DFT results

[r2SCAN+rVV10] a free-standing (011) film of 8 cation layers cut from polar orthorhombic (Pca21) Hf0.5Zr0.5O2, polar axis c, Hf and Zr in alternate planes, with 3 NH3 taken up on each face per 37 Å² cell (remark: not checked against measurements): mean bond length of NH2 bound to 1 cation (at the polarization's negative face) = 2.21 Å, mean Bader charge of NH2 bound to 1 cation (at the polarization's negative face) = -0.64 e, mean bond length of NH3 bound to 1 cation (at the polarization's negative face) = 2.35 Å, mean Bader charge of NH3 bound to 1 cation (at the polarization's negative face) = 0.04 e, mean bond length of O bound to 2 cations (at the polarization's negative face) = 2.05 Å, mean Bader charge of O bound to 2 cations (at the polarization's negative face) = -1.29 e
[r2SCAN+rVV10] (10-10) slab in vacuum with 6 cation layers cleaved from bulk wurtzite ZnO (space group P6_3mc), 2×1 cell, with 2 NH3 taken up on each face per 34 Å² cell (remark: not checked against measurements): mean bond length of NH2 bound to 1 cation (at the surface) = 1.94 Å, mean Bader charge of NH2 bound to 1 cation (at the surface) = -0.61 e, mean bond length of NH3 bound to 1 cation (at the surface) = 2.04 Å, mean Bader charge of NH3 bound to 1 cation (at the surface) = 0.08 e, mean bond length of O bound to 3 cations (at the surface) = 1.92 Å, mean Bader charge of O bound to 3 cations (at the surface) = -1.26 e